First-principles data

ZnO (No. 186), wurtzite structure, under a constant hydrostatic pressure of 8 GPa, in shear on (0001) along [1-100], other stresses relaxed, stress and strain counted from the hydrostatic state by r2SCAN meta-GGA => shortest Zn-O distance (among the unstrained crystal's neighbours, at the highest stress) 1.93 Å, longest Zn-O distance (among the unstrained crystal's neighbours, at the highest stress) 2.01 Å